{"compound": "ordered ScAs₀.₅Sb₀.₅", "space_group": "Imma, orthorhombic", "method": "SevenNet-l3i5 (machine-learned potential)", "shear modulus (VRH average) [GPa]": 30.37, "Hill-averaged Young's modulus [GPa]": 79.70, "max. Γ phonon freq. (computed cell) [cm^-1]": 223.1, "energy per atom referenced to the P4/mmm atomic arrangement [meV per atom]": -24.43, "Poisson's ratio (Hill)": 0.312, "aggregate compressional wave velocity V_P [km/s]": 4.640}
{"compound": "Sc₂VNiO₆", "space_group": "P2₁/c, monoclinic", "method": "MACE-MPA-0 (machine-learned potential)", "shear modulus (VRH average) [GPa]": 60.35, "Hill-averaged Young's modulus [GPa]": 163.3, "Poisson's ratio (Hill)": 0.353, "aggregate compressional wave velocity V_P [km/s]": 7.534, "transverse acoustic velocity v_T in polycrystalline form [km/s]": 3.594, "Debye temperature from elastic constants [K]": 549.5}
{"compound": "CdAlSbTe", "space_group": "R3m, rhombohedral", "method": "SevenNet-l3i5 (machine-learned potential)", "shear modulus (VRH average) [GPa]": 13.39, "Hill-averaged Young's modulus [GPa]": 35.83, "elastic tensor component C11 [GPa]": 58.02, "elastic tensor component C12 [GPa]": 29.81, "elastic tensor component C13 [GPa]": 22.69, "elastic tensor component C33 [GPa]": 64.46}
{"compound": "Li₂CdSiSe₄", "space_group": "I4̄2m, tetragonal", "method": "SevenNet-0 (machine-learned potential)", "shear modulus (VRH average) [GPa]": 12.26, "Hill-averaged Young's modulus [GPa]": 32.43, "elastic tensor component C11 [GPa]": 45.92, "elastic tensor component C12 [GPa]": 29.04, "elastic tensor component C13 [GPa]": 23.37, "elastic tensor component C33 [GPa]": 35.25}
{"compound": "LaYCo2CSi2", "space_group": "Cm", "method": "PET-OMat-S (machine-learned potential)", "shear modulus (VRH average) [GPa]": 50.67, "Hill-averaged Young's modulus [GPa]": 129.1, "Poisson's ratio (Hill)": 0.274, "aggregate compressional wave velocity V_P [km/s]": 5.212, "transverse acoustic velocity v_T in polycrystalline form [km/s]": 2.909, "Debye temperature from elastic constants [K]": 379.6}
{"compound": "ZrFe₆P₄", "space_group": "P6̄m2, hexagonal", "method": "SevenNet-0 (machine-learned potential)", "shear modulus (VRH average) [GPa]": 42.66, "Hill-averaged Young's modulus [GPa]": 118.0, "elastic tensor component C11 [GPa]": 211.1, "elastic tensor component C12 [GPa]": 140.5, "elastic tensor component C13 [GPa]": 144.2, "elastic tensor component C33 [GPa]": 243.1}
{"compound": "TiGeO₄", "space_group": "I4̄m2, tetragonal", "method": "SevenNet-l3i5+D3(BJ) (machine-learned potential)", "shear modulus (VRH average) [GPa]": 60.16, "Hill-averaged Young's modulus [GPa]": 162.5, "elastic tensor component C11 [GPa]": 305.8, "elastic tensor component C12 [GPa]": 119.2, "elastic tensor component C13 [GPa]": 142.6, "elastic tensor component C33 [GPa]": 219.7}
{"compound": "Cs₄RbAuO₂Te", "space_group": "P4/mmm, tetragonal", "method": "r²SCAN", "shear modulus (VRH average) [GPa]": 8.60, "Hill-averaged Young's modulus [GPa]": 22.59, "elastic tensor component C11 [GPa]": 35.66, "elastic tensor component C12 [GPa]": 8.34, "elastic tensor component C13 [GPa]": 12.64}
{"compound": "Cd₃Zn₃SSe₅", "space_group": "Cm, monoclinic", "method": "Stillinger-Weber (force field)", "shear modulus (VRH average) [GPa]": 32.15, "Hill-averaged Young's modulus [GPa]": 82.23, "Poisson's ratio (Hill)": 0.279, "aggregate compressional wave velocity V_P [km/s]": 4.411, "transverse acoustic velocity v_T in polycrystalline form [km/s]": 2.443, "Debye temperature from elastic constants [K]": 278.4}
{"compound": "Ca3Fe2O5Br2", "space_group": "I4/mmm", "method": "MACE-MPA-0 (machine-learned potential)", "shear modulus (VRH average) [GPa]": 31.02, "Hill-averaged Young's modulus [GPa]": 75.95, "elastic tensor component C11 [GPa]": 136.9, "elastic tensor component C12 [GPa]": 75.70, "elastic tensor component C13 [GPa]": 16.49, "elastic tensor component C33 [GPa]": 36.86}
{"compound": "Fe₃Al₄", "space_group": "I4/mmm, tetragonal", "method": "SevenNet-l3i5 (machine-learned potential)", "remark": "doubtful: the cell is unstable against strain in DFT", "shear modulus (VRH average) [GPa]": 41.64, "Hill-averaged Young's modulus [GPa]": 113.1, "elastic tensor component C11 [GPa]": 162.4, "elastic tensor component C12 [GPa]": 120.8, "elastic tensor component C13 [GPa]": 109.0, "elastic tensor component C33 [GPa]": 196.4}
{"compound": "ZrMnCoSn", "space_group": "F-43m", "method": "r²SCAN", "shear modulus (VRH average) [GPa]": 105.4, "Hill-averaged Young's modulus [GPa]": 263.9, "elastic tensor component C11 [GPa]": 319.8, "elastic tensor component C12 [GPa]": 105.7, "elastic tensor component C44 [GPa]": 104.4}
{"compound": "Hf₈V₃CrIr₄", "space_group": "Pm3̄m, cubic", "method": "PET-OMat-S (machine-learned potential)", "shear modulus (VRH average) [GPa]": 65.79, "Hill-averaged Young's modulus [GPa]": 175.0, "elastic tensor component C11 [GPa]": 259.0, "elastic tensor component C12 [GPa]": 127.5, "elastic tensor component C44 [GPa]": 65.83, "Poisson's ratio (Hill)": 0.330}
{"compound": "AlCl₃", "space_group": "R3̄, rhombohedral", "method": "rev-vdW-DF2", "shear modulus (VRH average) [GPa]": 13.83, "Hill-averaged Young's modulus [GPa]": 34.73, "elastic tensor component C11 [GPa]": 76.04, "elastic tensor component C12 [GPa]": 23.62, "elastic tensor component C13 [GPa]": 3.97}
{"compound": "LaAuGa2Al4", "space_group": "P4/mmm", "method": "MACE-MPA-0 (machine-learned potential)", "shear modulus (VRH average) [GPa]": 45.62, "Hill-averaged Young's modulus [GPa]": 116.9, "elastic tensor component C11 [GPa]": 142.7, "elastic tensor component C12 [GPa]": 46.31, "elastic tensor component C13 [GPa]": 73.32, "elastic tensor component C33 [GPa]": 135.1}
{"compound": "Ba₂IrCuZn₄", "space_group": "Amm2, orthorhombic", "method": "PET-MAD-S 1.6 (machine-learned potential)", "shear modulus (VRH average) [GPa]": 23.45, "Hill-averaged Young's modulus [GPa]": 61.04, "Poisson's ratio (Hill)": 0.301, "aggregate compressional wave velocity V_P [km/s]": 3.360, "transverse acoustic velocity v_T in polycrystalline form [km/s]": 1.791, "Debye temperature from elastic constants [K]": 211.1}
{"compound": "HgZn₃SeTe₃", "space_group": "Amm2, orthorhombic", "method": "Stillinger-Weber (force field)", "shear modulus (VRH average) [GPa]": 23.75, "Hill-averaged Young's modulus [GPa]": 63.34, "Poisson's ratio (Hill)": 0.334, "aggregate compressional wave velocity V_P [km/s]": 3.869, "transverse acoustic velocity v_T in polycrystalline form [km/s]": 1.934, "Debye temperature from elastic constants [K]": 212.6}
{"compound": "Fe₂Pt₇", "space_group": "P6̄2m, hexagonal", "method": "EAM (force field)", "shear modulus (VRH average) [GPa]": 38.21, "Hill-averaged Young's modulus [GPa]": 108.4, "elastic tensor component C11 [GPa]": 276.0, "elastic tensor component C12 [GPa]": 188.0, "elastic tensor component C13 [GPa]": 177.4, "elastic tensor component C33 [GPa]": 369.2}
{"compound": "MnPtSe₄", "space_group": "C2/m, monoclinic", "method": "r2SCAN+rVV10", "shear modulus (VRH average) [GPa]": 21.02, "Hill-averaged Young's modulus [GPa]": 53.21, "highest spin magnetic moment among all atomic sites [Bohr magnetons]": 3.482, "Poisson's ratio (Hill)": 0.266}
{"compound": "Ag2CdGeO3Se", "space_group": "Cm", "method": "r²SCAN", "shear modulus (VRH average) [GPa]": 12.15, "Hill-averaged Young's modulus [GPa]": 34.36, "Poisson's ratio (Hill)": 0.414, "aggregate compressional wave velocity V_P [km/s]": 3.581, "transverse acoustic velocity v_T in polycrystalline form [km/s]": 1.369, "Debye temperature from elastic constants [K]": 180.2}
{"compound": "Hg₃ZnSe₂Te₂", "space_group": "R3m, rhombohedral", "method": "PET-OMat-S (machine-learned potential)", "shear modulus (VRH average) [GPa]": 13.78, "Hill-averaged Young's modulus [GPa]": 36.89, "elastic tensor component C11 [GPa]": 58.79, "elastic tensor component C12 [GPa]": 27.73, "elastic tensor component C13 [GPa]": 25.31, "elastic tensor component C33 [GPa]": 68.76}
{"compound": "Ti₂Ag₃", "space_group": "Cmcm, orthorhombic", "method": "PET-OMat-S (machine-learned potential)", "shear modulus (VRH average) [GPa]": 35.77, "Hill-averaged Young's modulus [GPa]": 96.45, "Poisson's ratio (Hill)": 0.348, "aggregate compressional wave velocity V_P [km/s]": 4.362, "transverse acoustic velocity v_T in polycrystalline form [km/s]": 2.106, "Debye temperature from elastic constants [K]": 272.6}
{"compound": "BaRhBiO6", "space_group": "P-31m", "method": "MACE-MPA-0 (machine-learned potential)", "shear modulus (VRH average) [GPa]": 22.13, "Hill-averaged Young's modulus [GPa]": 59.99, "max. Γ phonon freq. (computed cell) [cm^-1]": 594.0, "energy per atom referenced to the P312 atomic arrangement [meV per atom]": 20.88, "Poisson's ratio (Hill)": 0.355, "aggregate compressional wave velocity V_P [km/s]": 4.093}
{"compound": "CuSn2", "space_group": "Fm-3m", "method": "vdW-DF-C09", "shear modulus (VRH average) [GPa]": 8.62, "Hill-averaged Young's modulus [GPa]": 24.83, "elastic tensor component C11 [GPa]": 110.0, "elastic tensor component C12 [GPa]": 49.24, "elastic tensor component C44 [GPa]": 2.33, "Poisson's ratio (Hill)": 0.441}